First-principles data

r2SCAN+rVV10//rev-vdW-DF2 predicts that the reaction Ru(C2H5)Cp(CO)2(g) + 19 O3(g) → Ru(s) + 7 CO2(g) + 2 CO(g) + 19 O2(g) + 5 H2O(g) (remark: this method missed its lab check, putting depositions too far uphill) has a reaction energy without zero-point or thermal corrections of -71.62 eV, a Gibbs reaction energy at 200 °C, all gases at 1 bar each of -80.33 eV, a Gibbs reaction energy at 300 °C, all gases at 1 bar each of -82.19 eV and a Gibbs reaction energy at 400 °C, all gases at 1 bar each of -84.01 eV. RPBE//rev-vdW-DF2 gives the reaction MoOCl4(g) + 2 HCHO(g) → Mo(s) + CO2(g) + CO(g) + 4 HCl(g) (remark: this method missed its lab check, putting depositions too far uphill) a reaction energy without zero-point or thermal corrections of 0.68 eV, a Gibbs reaction energy at 200 °C, all gases at 1 bar each of -1.42 eV, a Gibbs reaction energy at 300 °C, all gases at 1 bar each of -1.80 eV and a Gibbs reaction energy at 400 °C, all gases at 1 bar each of -2.18 eV.